r2SCAN meta-GGA predicts that CuCsS in Cmcm, no. 63 (uniaxial [010] strain of +2.4%) has a strain energy Es of 1.438 meV atom⁻¹ and a uniaxial stress σ (positive in tension) of 0.560 GPa. vdW-DF3-opt1 predicts that ordered FeSi0.5Ge0.5 in P4/mmm, no. 123 has a Debye characteristic temperature from elastic data of 487.1 K. HSE06 hybrid DFT predicts that ordered Ba2Si0.5Ge0.5Te4 in Pm, no. 6 has a mean bond length at the Si site for 4-fold coordination of 2.503 Å and a mean bond length at the Ge site for 4-fold coordination of 2.571 Å. r2SCAN meta-GGA gives RuNbSi in P-6m2, no. 187 (+1% (10-10) biaxial strain) a unit-cell edge length c of 2.942 Å, a volumetric mass density of 8.222 g/cm³, a mean distance to the closest neighbouring atom of 2.542 Å, a smallest first-neighbour distance of ruthenium of 2.409 Å, a maximum distance from Ru to its first-shell neighbors of 2.429 Å and a lattice strain Δd/d0 of the (10-10) planes of -0.796 %. SOGGA gives CaNiSi2 in P63/mmc a lowest Γ-point phonon frequency excluding acoustic modes (imaginary reported as negative) of 95.24 cm-1. HSE06 hybrid DFT gives Al2Ga4N4SbP in Cm, no. 8 (+1.5% (100) biaxial strain) a density of electronic states g(E) within roughly 0.4 eV on either side of the Fermi level of 0.049 states/eV per atom, a strain energy Es of 6.303 meV atom⁻¹ and an average in-plane stress (tensile positive) of 4.508 GPa. r2SCAN meta-GGA predicts that BaHfV2O8 in P-3m1 (-1% biaxial strain in the (10-10) plane) has a volume of 16.4 Å³ per atom. DFT (PBEsol) predicts that IrLa2Ca in R-3m, no. 166 has a compression modulus of 23 GPa. HSE06 hybrid DFT predicts that TaV2MoC4 in R3m, no. 160 has a volume of 9.7 Å³ per atom. r2SCAN meta-GGA gives BaIrPdO6 in P312 (-2.4% biaxial strain in the (0001) plane, other dimensions held) a mean distance to the closest neighbouring atom of 2.002 Å, a smallest first-neighbour distance of palladium of 1.975 Å and a maximum distance from Pd to its first-shell neighbors of 1.975 Å. PET-OMAD-S+D3(BJ) (machine-learned potential) predicts that ordered InP0.8Sb0.2 in Cm, no. 8 (uniaxial [100] strain of +2%) has a lowest Γ-point phonon frequency excluding acoustic modes (imaginary reported as negative) of 40.64 cm-1. PBEsol+DMFT predicts that NiSc2As in Amm2, no. 38 has a largest long-lived d-shell local moment in the paramagnetic state of 0.045 μB, a maximum instantaneous local moment of a d shell of 1.019 μB and a m*/m_band of 1.068. r2SCAN meta-GGA predicts that AlSc2YN4 in Cmmm, no. 65 (+2.4% (010) biaxial strain) has a volume of 11.8 Å³ per atom. PET-MAD-S 1.6+D3(BJ) (machine-learned potential) predicts that Cu2SiO3 in Cmc21, no. 36 (+0.8% (100) biaxial strain) has a volume of 12.5 Å³ per atom. DFT (PBEsol) gives cubic AlLaO3 a static dielectric constant of 35.1. Experimentally, AlLaO3 (R-3c) has a static permittivity of 24 (single crystal, 300 K, at 10 GHz). HISS predicts that BiSnCu4 in F-43m, no. 216 has a volume of 16.6 Å³ per atom.